Co₂Fe (I4/mcm, No. 140) | DFT-PBEsol | magnetic moment per atom: 1.56 μB/atom
Ca₂H₃Br (P3̄m1, No. 164), [0001] axis strained uniaxially by -0.8% | DFT (LDA) | energy difference ΔE with respect to the unstrained lattice: 0.384 meV/atom | longitudinal stress in uniaxial tension (+) or compression (−): -0.721 GPa